Relaxed structures from a DFT study of the gas-phase ligand exchange NbF5 + In(CH3)3 → Nb(CH3)F4 + In(CH3)2F

They can include metastable forms and fragments. Learned potentials proposed many of the starting structures.

The products' complex (3 C, 5 F, 9 H, 1 In and 1 Nb atoms, singlet), relaxed in ωB97X-D3(BJ):
19
pbc="F F F"
Nb -1.522 0.036 -0.95
F -0.373 0.127 0.766
F 0.417 -0.19 -1.571
F -1.202 1.859 -1.233
F -2.656 -0.036 -2.411
F -1.504 -1.832 -0.821
In 1.729 -0.131 0.205
C 1.991 -2.19 0.566
H 2.152 -2.384 1.636
H 2.847 -2.59 0.003
H 1.073 -2.7 0.241
C 2.376 1.872 0.156
H 3.278 1.988 -0.462
H 2.594 2.24 1.169
H 1.562 2.471 -0.277
C -2.996 0.328 0.559
H -3.977 0.367 0.055
H -2.813 1.272 1.093
H -2.977 -0.507 1.275

An intermediate (3 C, 5 F, 9 H, 1 In and 1 Nb atoms, singlet), relaxed in ωB97X-D3(BJ):
19
pbc="F F F"
Nb 0.537 2.08 -0.054
F 0.183 1.944 1.776
F 1.706 0.454 0.12
F 2.173 2.95 0.016
F 0.456 1.748 -1.892
F -0.45 3.643 -0.213
In 0.206 -1.15 0.066
C -1.346 0.668 -0.119
H -1.77 1.688 -0.215
H -1.734 0.172 -1.024
H -1.858 0.282 0.778
C 0.073 -1.658 2.114
H -0.916 -2.079 2.347
H 0.215 -0.739 2.701
H 0.841 -2.391 2.397
C 0.397 -1.822 -1.929
H -0.537 -2.29 -2.275
H 0.613 -0.949 -2.562
H 1.212 -2.553 -2.03

An intermediate (3 C, 5 F, 9 H, 1 In and 1 Nb atoms, singlet), relaxed in ωB97X-D3(BJ):
19
pbc="F F F"
Nb -0.964 1.672 0.941
F -1.435 3.369 0.357
F -1.611 1.928 2.661
F 0.817 2.172 1.211
F -0.504 -0.138 1.686
F -2.477 0.9 0.161
In 0.449 -1.082 -0.051
C -1.111 -2.323 -0.754
H -1.12 -3.291 -0.232
H -2.064 -1.805 -0.572
H -1.007 -2.509 -1.833
C 2.491 -0.896 0.461
H 3.125 -0.922 -0.438
H 2.808 -1.705 1.135
H 2.627 0.07 0.967
C -0.051 1.006 -1.122
H 1.017 1.043 -1.394
H -0.621 0.454 -1.887
H -0.366 2.055 -1.294
